DFT results

1. tetragonal Ti3TaCoAl5 (P4mm, no. 99), neutral vacancy on the Al sublattice (VAl) (site 5 of 5), supercell size: 40 atoms, reference: pure elements: DFT-PBEsol formation energy 3.06 eV
2. rhombohedral CsLiTlBi (R3m, no. 160), neutral vacancy on the Tl sublattice (VTl), supercell size: 32 atoms, reference: pure elements: DFT-PBEsol formation energy 0.73 eV
3. AuCu7Sn8 (P2/m), neutral Cu vacancy (site 4 of 5), 32-atom cell, from the pure elements: DFT-PBEsol formation energy 0.52 eV
4. tetragonal Sc5Al3N8 (P4mm, no. 99), neutral vacancy on the Al sublattice (VAl) (site 2 of 2), supercell size: 32 atoms, reference: pure elements: MS-B86bl (remark: doubtful: it includes the strain energy of another functional's geometry) formation energy 7.43 eV
5. monoclinic YSc4AlN6 (Pm, no. 6), neutral vacancy on the N sublattice (VN) (next to 1 Al and 5 Sc), supercell size: 24 atoms, reference: pure elements: DFT-PBEsol formation energy 3.37 eV
6. orthorhombic ScGaAlN3 (Cmc21, no. 36), neutral Ga-on-Sc antisite defect (GaSc), supercell size: 24 atoms, reference: pure elements: PET-MAD-S 1.6 (machine-learned potential) formation energy 2.80 eV
7. monoclinic Sn4SiGe5 (Cm, no. 8), neutral Si-on-Ge antisite defect (SiGe) (site 3 of 5), supercell size: 30 atoms, reference: pure elements: optB88-vdW formation energy 0.21 eV
8. tetragonal Pt12Pd3Ga (P4/mmm, no. 123), neutral Pd-on-Pt antisite defect (PdPt) (site 4 of 5), supercell size: 32 atoms, reference: pure elements: MS1 (remark: doubtful: it includes the strain energy of another functional's geometry) formation energy -0.05 eV